Computed values

r2SCAN+rVV10 gives an unsupported (101) nanosheet comprising 8 cationic layers of orthorhombic Pca21-ZrO2 (polar axis [001], F-substituted surfaces, 3 O per 37 Å² on each face exchanged for 2 F apiece) (remark: not checked against measurements; only metastable; rough) a triplet–singlet energy difference (positive when the singlet is lower) of 4.6 eV.

r2SCAN+rVV10 predicts that a suspended 2-cation-layer-thick membrane cut parallel to the (010) plane of polar orthorhombic HfO2 (Pmn2_1) (indexed with a = 3.4 Å, b = 5.1 Å, c = 3.8 Å, no adsorbates) (remark: not checked against measurements; rough) has a triplet–singlet energy difference (positive when the singlet is lower) of 5.8 eV.

r2SCAN+rVV10 predicts that a free-standing (112) film of 8 cation layers cut from tetragonal (P42/nmc) Hf0.5Zr0.5O2 (indexed on a 3.6 × 3.6 × 5.2 Å cell, Hf and Zr in alternate planes, with 1 × (O added as a peroxide) on each face per 37 Å² cell) (remark: not checked against measurements; rough) has a triplet–singlet energy difference (positive when the singlet is lower) of 4.0 eV.